Simulation summary

crystal, case, method, remark, result
amorphous ternary oxide containing indium and zinc in a mole ratio of 1 to 2, "O atom (bonded to 1 In and 3 Zn; 3.23 Å from the defect) at interstitial H (charge +1; as a hydroxyl; nearest metals Zn at 2.5 Å, Zn at 2.6 Å, Zn at 2.6 Å, Zn at 2.7 Å and Zn at 2.9 Å)", LAK on r2SCAN geometries, such values missed their lab check; a learned potential made the glass, quadrupole coupling C_Q of ¹⁷O -2.11 MHz
amorphous ternary oxide containing indium and gallium in a mole ratio of 3 to 1, "O atom (bonded to 2 In and 1 Ga at 1.90 to 2.18 Å), quenched sample no. 7, free of defects", LAK on r2SCAN geometries, such values missed their lab check; a learned potential made the glass, quadrupole coupling C_Q of ¹⁷O 4.20 MHz
amorphous InGaZnO_x (In/Ga/Zn molar ratio 1/1/2), "O atom (bonded to 1 In and 2 Zn; 3.04 Å from the defect) at an O vacancy holding two H (charge 0; as two H on metals; the missing O was bonded to 1 In, 1 Ga and 2 Zn; nearest metals In at 2.1 Å, Zn at 2.1 Å, Zn at 2.1 Å, Ga at 2.5 Å and Zn at 3.4 Å)", LAK on r2SCAN geometries, such values missed their lab check; a learned potential made the glass, quadrupole coupling C_Q of ¹⁷O 3.81 MHz
amorphous InGaZnO_x (In/Ga/Zn molar ratio 1/3/2), "O atom (bonded to 1 In, 1 Ga and 1 Zn; 3.28 Å from the defect) at an O vacancy (charge +2; the missing O was bonded to 1 In, 1 Ga and 2 Zn; nearest metals Ga at 1.9 Å, Zn at 2.3 Å, Zn at 2.3 Å, In at 2.8 Å and Zn at 3.4 Å)", HSE06 on r2SCAN geometries, such values missed their lab check; a learned potential made the glass, quadrupole coupling C_Q of ¹⁷O 5.32 MHz
amorphous ternary oxide containing indium and gallium in a mole ratio of 1 to 2, "O atom (bonded to 1 In and 2 Ga; 3.06 Å from the defect) at interstitial H (charge +1; as a hydroxyl; nearest metals Ga at 2.2 Å, Ga at 2.4 Å, Ga at 2.7 Å, Ga at 2.7 Å and Ga at 2.8 Å)", r²SCAN, such values missed their lab check; a learned potential made the glass; includes a lasting rearrangement of the glass, quadrupole coupling C_Q of ¹⁷O 5.16 MHz; field-gradient asymmetry η 0.48
amorphous In-Ga-Zn oxide (In:Ga:Zn = 3:2:1), "O atom (bonded to 1 In, 2 Ga and 1 Zn; 2.46 Å from the defect) at an O vacancy holding one H (charge -1; as H on metal; the missing O was bonded to 2 In, 1 Ga and 1 Zn; nearest metals Zn at 1.8 Å, Ga at 2.0 Å, In at 2.2 Å, In at 2.6 Å and In at 3.3 Å)", HSE06 on r2SCAN geometries, "such values missed their lab check; a learned potential made the glass; it may ionize in a larger cell; metals trap two of the electrons, and in HSE06 such forms are almost never as stable as charge +1; includes a lasting rearrangement of the glass", quadrupole coupling C_Q of ¹⁷O 3.30 MHz
amorphous In-Ga-Zn oxide (In:Ga:Zn = 1:3:6), "O atom (bonded to 1 Ga and 3 Zn; 3.12 Å from the defect) at an O vacancy holding two H (charge +2; as one H on metal and a hydroxyl; the missing O was bonded to 4 Zn; nearest metals Zn at 1.8 Å, Zn at 2.1 Å, Zn at 2.7 Å, Zn at 2.9 Å and Ga at 3.5 Å)", r²SCAN, such values missed their lab check; a learned potential made the glass, quadrupole coupling C_Q of ¹⁷O 2.97 MHz; field-gradient asymmetry η 0.40
amorphous InGaZnO_x (In/Ga/Zn molar ratio 2/1/2), "O atom (bonded to 1 In, 1 Ga and 2 Zn at 1.85 to 2.23 Å), quenched sample no. 6, free of defects", r2SCAN with semicore states, such values missed their lab check; a learned potential made the glass, quadrupole coupling C_Q of ¹⁷O -2.81 MHz
amorphous In-Ga oxide (In:Ga = 1:1), "O atom (bonded to 2 In and 1 Ga; 3.28 Å from the defect) at an O vacancy holding one H (charge -1; as H on metal; the missing O was bonded to 3 In and 1 Ga; nearest metals In at 1.6 Å, Ga at 1.7 Å, In at 2.4 Å, In at 2.4 Å and Ga at 3.6 Å)", LAK on r2SCAN geometries, "such values missed their lab check; a learned potential made the glass; metals trap two of the electrons, and in HSE06 such forms are almost never as stable as charge +1", quadrupole coupling C_Q of ¹⁷O 3.81 MHz
amorphous InGaZnO_x (In/Ga/Zn molar ratio 2/1/3), "O atom (bonded to 2 In, 1 Ga and 1 Zn; 2.85 Å from the defect) at an O vacancy with two H 3.6 and 3.9 Å away (charge +2; as one H on metal and a hydroxyl; the missing O was bonded to 1 In and 3 Zn; the metals nearest to the vacant site are Zn at 1.7 Å, Zn at 2.2 Å, Zn at 2.2 Å, In at 2.5 Å and Zn at 3.0 Å)", HSE06 on r2SCAN geometries, such values missed their lab check; a learned potential made the glass, quadrupole coupling C_Q of ¹⁷O 1.45 MHz
amorphous ternary oxide containing indium and gallium in a mole ratio of 1 to 5, "O atom (bonded to 1 In and 2 Ga; 3.70 Å from the defect) at interstitial H (charge +1; as a hydroxyl; nearest metals Ga at 2.4 Å, Ga at 2.5 Å, Ga at 2.6 Å, Ga at 3.0 Å and Ga at 3.4 Å)", r²SCAN, such values missed their lab check; a learned potential made the glass, quadrupole coupling C_Q of ¹⁷O 4.15 MHz; field-gradient asymmetry η 0.65
amorphous ternary oxide containing gallium and zinc in a mole ratio of 5 to 1, "O atom (bonded to 3 Ga at 1.84 to 1.99 Å) (the lower in coupling of 2 such), quenched sample no. 5, free of defects", r2SCAN with semicore states, such values missed their lab check; a learned potential made the glass, quadrupole coupling C_Q of ¹⁷O 3.82 MHz
amorphous InGaZnO_x (In/Ga/Zn molar ratio 3/1/1), "O atom (bonded to 1 In, 2 Ga and 1 Zn; to 1 In, 1 Ga and 1 Zn without the defect; 3.71 Å from the defect) at interstitial H (charge -1; as a hydroxyl; nearest metals Ga at 2.4 Å, In at 2.5 Å, In at 2.6 Å, Ga at 2.9 Å and In at 3.1 Å)", HSE06 on r2SCAN geometries, "such values missed their lab check; a learned potential made the glass; it may ionize in a larger cell; metals trap two of the electrons, and in HSE06 such forms are almost never as stable as charge +1; includes a lasting rearrangement of the glass", quadrupole coupling C_Q of ¹⁷O 2.76 MHz
amorphous ternary oxide containing gallium and zinc in a mole ratio of 1 to 2, "O atom (bonded to 2 Ga and 1 Zn; 3.05 Å from the defect) at interstitial H (charge +1; as a hydroxyl; nearest metals Zn at 2.3 Å, Zn at 2.5 Å, Ga at 2.6 Å, Zn at 2.8 Å and Ga at 2.9 Å)", r²SCAN, such values missed their lab check; a learned potential made the glass; includes a lasting rearrangement of the glass, quadrupole coupling C_Q of ¹⁷O 5.04 MHz; field-gradient asymmetry η 0.58
amorphous ternary oxide containing gallium and zinc in a mole ratio of 1 to 1, "O atom (bonded to 2 Ga and 1 Zn; 2.97 Å from the defect) at an O vacancy (charge +2; the missing O was bonded to 1 Ga and 2 Zn; nearest metals Ga at 2.3 Å, Zn at 2.4 Å, Zn at 2.9 Å, Ga at 2.9 Å and Ga at 3.1 Å)", LAK on r2SCAN geometries, such values missed their lab check; a learned potential made the glass, quadrupole coupling C_Q of ¹⁷O 4.91 MHz
amorphous ternary oxide containing indium and zinc in a mole ratio of 5 to 1, "O atom (bonded to 3 In; 3.89 Å from the defect) at interstitial H (charge -1; as a hydroxyl; nearest metals Zn at 2.4 Å, In at 2.6 Å, In at 2.9 Å, In at 3.0 Å and In at 3.0 Å)", r²SCAN, "such values missed their lab check; a learned potential made the glass; the structure isn't a minimum in HSE06; it may ionize in a larger cell; metals trap two of the electrons, and in HSE06 such forms are almost never as stable as charge +1; includes a lasting rearrangement of the glass", quadrupole coupling C_Q of ¹⁷O 4.80 MHz; field-gradient asymmetry η 0.54